We ran r2SCAN+rVV10//rev-vdW-DF2 on the fragmentation of surface-bound SiCl into adsorbed Cl and Si atoms on the Ni-terminated (100) facet of δ-Ni$_2$Si (Miller indices for b < a < c) (remark: the same calculation in rev-vdW-DF2 missed its lab check; the saddle is mainly another motion than the bond's breaking) and found that its activation energy from the adsorbed reactant is 0.32 eV.
When the reaction SiCH2CHCH2* → CH2CHCH2* + Si* on Si-terminated PtSi(011) (axes b < a < c) is calculated with r2SCAN+rVV10//rev-vdW-DF2 (remark: the same calculation in rev-vdW-DF2 missed its lab check), the activation energy from the adsorbed reactant is 0.67 eV.
When the reaction N2* → 2 N* on Si-terminated tetragonal MoSi2(112) precovered with 16.9 Si per nm² (1.24 nm² cell) is calculated with optB88-vdW//rev-vdW-DF2 (remark: the same calculation in rev-vdW-DF2 missed its lab check on clean surfaces' barriers; the surface itself rearranges; the layer rearranges into a lower form than its reference; the layer has a lower arrangement that the search missed; counts from the reactant's rearranged layer), the activation energy from the adsorbed reactant is 0.54 eV and the activation barrier for the back reaction starting from separately adsorbed products is 2.01 eV.
When the elementary step Mo(NH$_2$)I$_2$* → Mo(NH$_2$)I* + I* on β-Mo$_2$N(001) (Mo/N termination) is calculated with RPBE//rev-vdW-DF2 (remark: the program warned about an electronic state), the activation energy from the adsorbed reactant is 0.12 eV.
When cyclo[CH(SiCl$_2$)CHCHCHCH](ads) → Cp(ads) + SiCl$_2$(ads) on the Si-terminated (111) surface of C54-TiSi$_2$ is calculated with optB88-vdW//rev-vdW-DF2 (remark: the same calculation in rev-vdW-DF2 missed its lab check), the activation energy from the adsorbed reactant is 0.38 eV.
When *CH$_3$O → *HCHO + *H on the Al/Ni-terminated NiAl(110) facet is calculated with RPBE//rev-vdW-DF2, the activation energy from the adsorbed reactant is 1.38 eV.
We ran optB88-vdW//rev-vdW-DF2 on the reaction Sc(CH3NC(CH3)NCH2)(Me-amd)2* → Sc(Me-amd)2* + CH3NC(CH3)NCH2* on Al/Sc-terminated Al3Sc(111) (Me-amd: N,N'-dimethylacetamidinate) (remark: the same calculation in rev-vdW-DF2 missed its lab check; the barrier may be too low, as DFT didn't follow the whole path) and found that its activation energy from the adsorbed reactant is 0.54 eV.
We ran optB88-vdW//rev-vdW-DF2 on the reaction SiFN(CH3)2* → SiN(CH3)2* + F* on Ni/Si-terminated NiSi(111) (remark: the same calculation in rev-vdW-DF2 missed its lab check; the surface itself rearranges) and found that its activation energy from the adsorbed reactant is 0.91 eV.
We ran optB88-vdW//rev-vdW-DF2 on CH$_3$C(CH$_2$)CH$_3$* dissociation to CH$_3$C(CH$_2$)CH$_2$* + H* at the (0001) surface of ruthenium (remark: the same calculation in rev-vdW-DF2 missed its lab check) and found that its activation energy from the adsorbed reactant is 0.62 eV and its transition-state energy relative to the gas-phase reactant is -0.73 eV.
We ran RPBE//rev-vdW-DF2 on SiBr$_3$* dissociation to SiBr$_2$* + Br* at the (321) surface of molybdenum (remark: a reactant or product has no intact minimum; further bonds break past the saddle) and found that its activation energy from the adsorbed reactant is 0.10 eV.
We ran rev-vdW-DF2 on Co(CO)$_2$(NO)(ads) → Co(CO)$_2$(ads) + NO(ads) on mixed-terminated (Co/Si) CoSi$_2$(110) (remark: this method missed its lab check) and found that its activation energy from the adsorbed reactant is 0.49 eV.
When SiF$_3$* dissociation to SiF$_2$* + F* at the (111) surface of rhodium is calculated with rev-vdW-DF2 (remark: this method missed its lab check), the activation energy from the adsorbed reactant is 1.33 eV.
We ran RPBE//rev-vdW-DF2 on CH$_3$CH(CH)NC(CH$_3$)NCH(CH$_3$)CH$_3$(ads) → CH$_3$CH(CH$_3$)NC(CH$_3$)N(ads) + CH$_3$CHCH(ads) on mixed-terminated (Al/Co) CoAl(110) (remark: the program warned about an electronic state) and found that its activation energy from the adsorbed reactant is 0.80 eV.
When dissociation of adsorbed SiFN(CH$_3$)$_2$ into adsorbed SiN(CH$_3$)$_2$ and an adsorbed F atom on Si-terminated MnP-type RhSi(011) (axes b < a < c) is calculated with rev-vdW-DF2 (remark: this method missed its lab check), the activation energy from the adsorbed reactant is 0.88 eV.
We ran rev-vdW-DF2 on Ir(CH$_2$CHCH$_2$)$_2$(CH$_2$CHCH)(ads) → Ir(CH$_2$CHCH$_2$)$_2$(ads) + CH$_2$CHCH(ads) on IrSi(011) with Si termination, axes b < a < c (remark: this method missed its lab check) and found that its activation energy from the adsorbed reactant is 0.85 eV.
We ran optB88-vdW//rev-vdW-DF2 on HCOOH(ads) → HCO(ads) + OH(ads) on W(110) (remark: the same calculation in rev-vdW-DF2 missed its lab check) and found that its activation energy from the adsorbed reactant is 0.21 eV and its transition-state energy relative to the gas-phase reactant is -1.60 eV.